DFT results

crystal	symmetry	theory	result
monoclinic Ag3SnSb	P2_1/m	DFT (r2SCAN)	electrons per atom (filled shells, Sb 5s) 1.9; band centre from the Fermi level (filled shells, Sb 5s) -9.30 eV; electrons per atom (filled shells, Sb 5p) 3.6; band centre from the Fermi level (filled shells, Sb 5p) -3.03 eV
cubic Cs2PtH6	Fm-3m	DFT (r2SCAN)	mean Bader basin volume (Cs) 40.0 Å³; mean Bader basin volume (Pt) 21.1 Å³; mean Bader basin volume (H) 10.8 Å³
rhombohedral Mg3Pd3Ga	R-3m	DFT (r2SCAN)	states at the Fermi level 0.44 per eV per atom
Hf3Pd2Si4	C2/m	DFT (r2SCAN)	states at Fermi level with spin-orbit coupling 0.35 per eV per atom
tetragonal RuPt8	I4/mmm	DFT (r2SCAN)	nearest neighbours (Pt–Pt) 2.73 Å; nearest neighbours (Ru–Pt) 2.76 Å
trigonal LiPdGa	P-3m1	DFT (r2SCAN)	electrons per atom (filled shells, Pd 4d) 9.4; band centre from the Fermi level (filled shells, Pd 4d) -3.45 eV; electrons per atom (filled shells, Ga 4s) 1.2; band centre from the Fermi level (filled shells, Ga 4s) -6.76 eV; electrons per atom (filled shells, Ga 4p) 2.3; band centre from the Fermi level (filled shells, Ga 4p) -3.05 eV
orthorhombic Sc5ZrAl2	Pbam	DFT (r2SCAN)	mean Bader charge (Sc) 1.00 e; mean Bader charge (Zr) -0.78 e; mean Bader charge (Al) -2.11 e
TiPt3Al2	P-3m1	DFT (r2SCAN)	width of hyperbolic range 0.00 eV; mean interband ε2 from 800 to 2500 nm 38
rhombohedral La2Au15Sn2	R-3m	DFT (r2SCAN)	nearest neighbours (Au–Au) 2.73 Å; nearest neighbours (Sn–Sn) 2.85 Å; nearest neighbours (La–Au) 3.33 Å
hexagonal Ni2TaGa	P6_3/mmc	DFT (r2SCAN)	nearest neighbours (Ni–Ga) 2.41 Å; nearest neighbours (Ni–Ta) 2.59 Å
orthorhombic CuGe2As3	Imm2	DFT (r2SCAN)	bulk modulus 72 GPa
tetragonal PaPuSe4	P4/mmm	r2SCAN+rVV10	net moment 0.83 μB/atom